DFT results

monoclinic CTaZr (space group C2/m, #12); DFT-r2SCAN; shortest Ta–C bond length: 2.16 Å; shortest Zr–C bond length: 2.31 Å
triclinic K₂SeTe₂Ti (space group P1̄, #2); r2SCAN+rVV10; shortest Ti–Se bond length: 2.44 Å; shortest Ti–Te bond length: 2.55 Å; shortest K–Te bond length: 3.48 Å
tetragonal C₅Y₃ (space group P4/mmm, #123); DFT-r2SCAN; closest C–C contact distance: 1.34 Å; shortest Y–C bond length: 2.27 Å
Ba8Sb (space group I4/mmm); DFT-r2SCAN; shortest Ba–Sb bond length: 3.75 Å; closest Ba–Ba contact distance: 4.04 Å
monoclinic C₆LaY₂ (space group C2/m, #12); DFT-r2SCAN; closest C–C contact distance: 1.29 Å; shortest Y–C bond length: 2.44 Å; shortest La–C bond length: 2.62 Å
monoclinic Ga₃Ge₂La₂ (space group C2/m, #12); DFT-r2SCAN; closest Ga–Ga contact distance: 2.46 Å; shortest Ga–Ge bond length: 2.53 Å; shortest La–Ge bond length: 3.16 Å
Ba3AgSn3 (space group C2/m); DFT-r2SCAN; closest Sn–Sn contact distance: 2.84 Å; shortest Ag–Sn bond length: 2.93 Å; shortest Ba–Sn bond length: 3.52 Å
tetragonal NPtRhSr₂ (space group P4/mmm, #123); DFT-r2SCAN; shortest Rh–N bond length: 1.87 Å; shortest Sr–N bond length: 2.67 Å; shortest Sr–Pt bond length: 3.26 Å
orthorhombic Ga₃La₂Ni₄ (space group Cmce, #64); DFT-r2SCAN; shortest Ni–Ga bond length: 2.45 Å; shortest La–Ni bond length: 2.70 Å
CaCuAs2O7 (space group P21/c); DFT-r2SCAN; shortest As–O bond length: 1.66 Å; shortest Cu–O bond length: 1.93 Å; shortest Ca–O bond length: 2.34 Å
tetragonal Ag₃ScY₂ (space group P4/mmm, #123); DFT-r2SCAN; shortest Sc–Ag bond length: 2.97 Å; shortest Y–Ag bond length: 3.12 Å
orthorhombic Cu₄YZr (space group Pmmm, #47); DFT-r2SCAN; closest Cu–Cu contact distance: 2.37 Å; shortest Zr–Cu bond length: 2.88 Å; shortest Y–Cu bond length: 2.94 Å
tetragonal Th₂Tl (space group I4/mcm, #140); DFT-r2SCAN; closest Tl–Tl contact distance: 3.09 Å; shortest Th–Tl bond length: 3.34 Å
RbNbO3 (space group P-1); DFT-r2SCAN; shortest Nb–O bond length: 1.78 Å; shortest Rb–O bond length: 2.76 Å
monoclinic NaO₈Tc₂Tl₃ (space group C2/m, #12); DFT-r2SCAN; shortest Tc–O bond length: 1.76 Å; shortest Na–O bond length: 2.42 Å; shortest Tl–O bond length: 2.51 Å
hexagonal AlInN₂Zr₄ (space group P6̄m2, #187); DFT-r2SCAN; shortest Zr–N bond length: 2.27 Å; shortest Zr–Al bond length: 2.98 Å; shortest Zr–In bond length: 3.12 Å
tetragonal Ge₃Nb₄W (space group I4/mcm, #140); DFT-r2SCAN; closest Ge–Ge contact distance: 2.56 Å; closest W–W contact distance: 2.56 Å; shortest W–Ge bond length: 2.67 Å; shortest Nb–Ge bond length: 2.68 Å
tetragonal Ag₂LaY₃ (space group P4/mmm, #123); DFT-r2SCAN; shortest Y–Ag bond length: 3.12 Å; closest La–La contact distance: 3.63 Å
tetragonal RhSi₂V₅ (space group P4̄m2, #115); DFT-r2SCAN; closest V–V contact distance: 2.30 Å; shortest V–Rh bond length: 2.36 Å; shortest V–Si bond length: 2.59 Å
Tl2PbNiO6 (space group C2); r2SCAN+U; shortest Ni–O bond length: 2.00 Å; shortest Tl–O bond length: 2.11 Å; shortest Pb–O bond length: 2.14 Å
RbMgRhCl6 (space group P312); r2SCAN+rVV10; shortest Rh–Cl bond length: 2.35 Å; shortest Mg–Cl bond length: 2.49 Å; shortest Rb–Cl bond length: 3.23 Å
tetragonal Cl₄KRbSr (space group I4mm, #107); r2SCAN+rVV10; shortest Sr–Cl bond length: 2.77 Å; shortest K–Cl bond length: 3.02 Å; shortest Rb–Cl bond length: 3.10 Å
tetragonal Nb₃Ti₄ (space group I4/mmm, #139); DFT-r2SCAN; closest Nb–Nb contact distance: 2.79 Å; shortest Ti–Nb bond length: 2.81 Å
rhombohedral Cl₆MgNp (space group R3̄, #148); r2SCAN+rVV10; shortest Mg–Cl bond length: 2.51 Å; shortest Np–Cl bond length: 2.61 Å
rhombohedral Cs₄NpS₈Y₃ (space group R3̄m, #166); r2SCAN+rVV10; shortest Y–S bond length: 2.77 Å; shortest Np–S bond length: 2.82 Å; shortest Cs–S bond length: 3.44 Å
rhombohedral Co₃CrNb₂ (space group R3̄m, #166); DFT-r2SCAN; shortest Cr–Co bond length: 2.39 Å; shortest Nb–Co bond length: 2.79 Å
V2Ni5Ru (space group Pbam); DFT-r2SCAN; shortest V–Ni bond length: 2.47 Å; closest Ni–Ni contact distance: 2.48 Å; shortest V–Ru bond length: 2.49 Å
monoclinic CrK₃Sc₂Se₆ (space group C2/m, #12); r2SCAN+rVV10; shortest Cr–Se bond length: 2.61 Å; shortest Sc–Se bond length: 2.72 Å; shortest K–Se bond length: 3.20 Å
orthorhombic Ba₃In₃Zn₈ (space group Immm, #71); DFT-r2SCAN; closest Zn–Zn contact distance: 2.67 Å; shortest Zn–In bond length: 2.81 Å; closest In–In contact distance: 3.15 Å; shortest Ba–Zn bond length: 3.35 Å
ZnTiSn(PO4)3 (space group R3c); r2SCAN+U; shortest P–O bond length: 1.50 Å; shortest Ti–O bond length: 1.98 Å; shortest Sn–O bond length: 1.99 Å; shortest Zn–O bond length: 2.13 Å
monoclinic Bi₅In₅La₂ (space group C2/m, #12); r2SCAN+rVV10; closest In–In contact distance: 2.93 Å; shortest In–Bi bond length: 3.07 Å; shortest La–In bond length: 3.33 Å; shortest La–Bi bond length: 3.38 Å
TiFeCoAl (space group F-43m); DFT-r2SCAN; shortest Fe–Al bond length: 2.49 Å; shortest Ti–Co bond length: 2.49 Å; shortest Ti–Fe bond length: 2.49 Å